Calculated properties

Ba$_2$Mg$_4$Bi$_3$Sb [P3m1, #156]; HSE06 with spin-orbit coupling; overall proportion of CBM spin polarization along one axis from HSE06: 38 %; valley splitting at the valence band maximum (HSE06): 0.000 meV; difference between the minimum direct gap and the fundamental gap (HSE06+SOC): 0.10 eV